{"compound": "U2Fe12P7", "space_group": "No. 174", "method": "DFT (r2SCAN)", "dNN(Fe–P) [angstrom]": 2.15, "dNN(U–P) [angstrom]": 2.87}
{"compound": "Sr3Ni2As3", "space_group": "No. 63", "method": "DFT (r2SCAN)", "dNN(Ni–As) [angstrom]": 2.38, "dNN(Sr–As) [angstrom]": 3.02}
{"compound": "Cu2SO4 (dicopper sulfate)", "space_group": "No. 15", "method": "DFT (r2SCAN)", "dNN(S–O) [angstrom]": 1.49, "dNN(Cu–O) [angstrom]": 1.91}
{"compound": "LaZnFeTiO6", "space_group": "No. 7", "method": "r2SCAN+U", "dNN(Ti–O) [angstrom]": 1.78, "dNN(Fe–O) [angstrom]": 1.86, "dNN(Zn–O) [angstrom]": 1.93, "dNN(La–O) [angstrom]": 2.42}
{"compound": "SrDyAgSe3", "space_group": "No. 11", "method": "r2SCAN+rVV10", "dNN(Ag–Se) [angstrom]": 2.63, "dNN(Dy–Se) [angstrom]": 2.85, "dNN(Sr–Se) [angstrom]": 3.12}
{"compound": "Ca2MgRh2Sn3", "space_group": "No. 8", "method": "DFT (r2SCAN)", "dNN(Rh–Sn) [angstrom]": 2.70, "dNN(Mg–Rh) [angstrom]": 2.73, "dNN(Ca–Rh) [angstrom]": 2.93}
{"compound": "Co2(PO4)Cl", "space_group": "No. 15", "method": "r2SCAN+U", "dNN(P–O) [angstrom]": 1.50, "dNN(Co–O) [angstrom]": 1.94, "dNN(Co–Cl) [angstrom]": 2.44}
{"compound": "CuMo6Se6", "space_group": "No. 12", "method": "r2SCAN+rVV10", "dNN(Cu–Se) [angstrom]": 2.39, "dNN(Mo–Se) [angstrom]": 2.59}